When the MgTe2(110)/YAlO3(100) interface is calculated with r2SCAN+rVV10, the work of separation W_sep is 1.11 J/m^2, the smallest cross-interface atomic separation is 2.06 Å and the interfacial dipole shift is 1.44 eV.
We ran r2SCAN+rVV10 on V-terminated A15-type V3Si(001) covered by La(111) and found that its work of separation W_sep is 2.70 J/m^2, its work of adhesion (limited to the metal's work of cohesion) is 1.70 J/m^2, its θc is 0 deg and its interlayer distance at the interface is 1.85 Å.
When the NiWO4(120)/Te2O5(001) interface is calculated with r2SCAN+rVV10, the work of separation W_sep is 0.85 J/m^2, the smallest cross-interface atomic separation is 1.95 Å and the interfacial dipole shift is 0.42 eV.
We ran r2SCAN+rVV10 on the Al(100)/TiC(100) interface and found that its work of separation W_sep is 2.28 J/m^2, its smallest cross-interface atomic separation is 2.01 Å and its Φ(Al) − Φ(TiC) is -0.40 eV.
When Pmc21 AlInN2(010) [wurtzite (10-10)] on C2/c Ta2O5(100) is calculated with r2SCAN+rVV10, the work of separation W_sep is 1.35 J/m^2, the smallest cross-interface atomic separation is 2.11 Å and the interfacial dipole shift is -1.16 eV.
We ran r2SCAN+rVV10 on zircon-type HfSiO4(100) covered by Pb(111) (remark: this method failed a lab check: a work of adhesion's change between two substrates) and found that its work of separation W_sep is 0.43 J/m^2, its work of adhesion (limited to the metal's work of cohesion) is 0.43 J/m^2 and its θc is 94 deg.
When the cubic ZrO2(111)/MgF2(100) interface is calculated with r2SCAN+rVV10, the work of separation W_sep is 1.17 J/m^2, the smallest cross-interface atomic separation is 1.98 Å and the interfacial dipole shift is -0.56 eV.
When the AlSb(110)/CaMg2Sb2(10-11) interface is calculated with r2SCAN+rVV10, the work of separation W_sep is 0.39 J/m^2, the smallest cross-interface atomic separation is 2.78 Å and the interfacial dipole shift is 1.04 eV.
We ran r2SCAN+rVV10 on the Sb2S3(100)/HfSe3(001) interface and found that its work of separation W_sep is 0.26 J/m^2, its smallest cross-interface atomic separation is 3.60 Å and its interfacial dipole shift is 0.08 eV.
We ran r2SCAN+rVV10 on Li(110) on SrF2(111) (fluorite structure) (remark: this method failed a lab check: a work of adhesion's change between two substrates) and found that its work of separation W_sep is 0.45 J/m^2, its work of adhesion (limited to the metal's work of cohesion) is 0.45 J/m^2 and its θc is 100 deg.
We ran r2SCAN+rVV10 on the Si3Ge(112) [diamond structure (110)]/AlInP2(100) [zincblende (110)] interface, coincidence cell 2 and found that its ideal work of separation is 2.48 J/m^2, its min. cross-interface atomic distance is 2.29 Å and its potential step due to the interface dipole is 0.28 eV.
We ran r2SCAN+rVV10 on the Sb2Te3(0001)/TlInTe2(100) interface and found that its work of separation W_sep is 0.23 J/m^2, its smallest cross-interface atomic separation is 3.72 Å and its interfacial dipole shift is 0.02 eV.
We ran r2SCAN+rVV10 on the Be(10-10)/CaIr2P2(10-10) interface (remark: this method failed a lab check: work of separation) and found that its work of separation W_sep is 2.33 J/m^2.
We ran r2SCAN+rVV10 on the cubic La2O3(110)/YScO3(001) interface and found that its work of separation W_sep is 1.76 J/m^2, its smallest cross-interface atomic separation is 2.11 Å and its interfacial dipole shift is -1.71 eV.
We ran r2SCAN+rVV10 on rock salt-type NaCl(110) covered by Pb(111) (remark: this method failed a lab check: a work of adhesion's change between two substrates) and found that its work of separation W_sep is 0.28 J/m^2, its work of adhesion (limited to the metal's work of cohesion) is 0.28 J/m^2 and its θc is 113 deg.
In experiments on Fe on C (graphite), the work of adhesion is 3.06 J/m² (1823 K, liquid metal, contact angle). We ran r2SCAN+rVV10 on C(111) (diamond type) covered by Fe(110) (remark: this method failed its lab check) and found that its work of separation W_sep is 2.48 J/m^2, its work of adhesion (limited to the metal's work of cohesion) is 2.48 J/m^2 and its θc is 97 deg.